DFT results

Formula & Symmetry & Case & experiment & Theory & Calculated band gap [eV] \\
\hline
8H-SiC & No. 186 & at 6 gigapascals & SiC (8H, P63mc) at ambient pressure: band gap = 2.86 eV (indirect, exciton gap) & DFT (PBEsol) & 1.65 \\